Ge5Sn3 (space group P3m1, no. 156) by PBE0 (remark: doubtful: the step to a band edge, which was taken from another method's bands, may not hold here) -> calculated energy gap 0.3 eV
SnTiS4 (space group P-3m1, no. 164) by GW (G0W0@PBE) -> calculated energy gap 1.1 eV
MnMgTe2 (space group P3m1, no. 156) by rSCAN (remark: not the ground state) -> calculated energy gap 1.2 eV
AgW (space group Cmmm, no. 65) by DFT (r2SCAN) -> calculated energy gap 0.0 eV
NbTaLiNaO6 (space group R3, no. 146) by HSE06@PBE -> calculated energy gap 5.1 eV
MnK6Te4 (space group P6_3mc, no. 186), ISPIN = 1 by DFT-PBE -> calculated energy gap 0.0 eV
CsGeI2Br (space group Pmmm), +2% uniaxial strain along [100], other dimensions held by PBE0 -> calculated energy gap 3.1 eV
ZrIn2CaO6 (space group R32, no. 155), fixed PbIn2ZrO6 cell by HSE06@PBE -> calculated energy gap 3.9 eV
TiSe2O6 (space group P2_1/c, no. 14), +3% (100) biaxial strain by HSE03 -> calculated energy gap 3.7 eV
magnesia (space group Fm-3m, no. 225) by DFT (LDA) -> calculated energy gap 4.4 eV; vs observed: band gap = 7.8 eV (direct)
Ag6SiCrO8 (space group R3, no. 146) by DFT-PBE -> calculated energy gap 1.0 eV
AuAg3In (space group R3m), +1.5% biaxial strain in the (0001) plane, other dimensions held by WC -> calculated energy gap 0.0 eV
PbCdSSe (space group R3m) by HSE06@PBE -> calculated energy gap 1.3 eV
WGeSi (space group Amm2, no. 38), -1% [010] uniaxial strain by DFT (r2SCAN) -> calculated energy gap 0.0 eV
β-cuprous iodide (space group P-3m1, no. 164) by hybrid DFT (HSE06) -> calculated energy gap 2.9 eV; vs observed: CuI (sphalerite, F-43m): band gap = 2.95 eV (298 K, direct)
NbTaCN (space group P4/mmm, no. 123), -2.4% (100) biaxial strain by WC -> calculated energy gap 0.0 eV